DFT results

At the r2SCAN on HSE06 geometries level, substitutional Mg on the Hf site neighboring substitutional Nb on the Hf site (Mg_Hf–Nb_Hf) in monoclinic hafnium oxide (charge 0, spin 1/2, about C1 symmetry, nucleus: O with 1 Mg at 2.17 Å and 2 Hf at 2.17 to 2.23 Å, with the most spin) (remark: this charge is never the stable one; in a test radical the isotropic part was over 25% off the all-electron value) shows an isotropic part of the ¹⁷O hyperfine tensor of -89.5 MHz and an anisotropic ¹⁷O hyperfine coupling constant b (A∥ = a + 2b) of -115 MHz. According to rev-vdW-DF2//r2SCAN+rVV10, the etch step (*O)2SiF2 + F(g) → (*O)SiF3 + *O• (F• breaking the Si-O back bond, from the Si side; once the site has reacted with 1 HF) on α-cristobalite SiO2(101) slab with a surface concentration of 4.9 F atoms per nm² (in-plane supercell area: 1.63 nm2) (remark: not checked against measurements; a structure isn't fully relaxed) has an initial-state adsorption energy E_ads (negative values indicate binding) of -0.54 eV.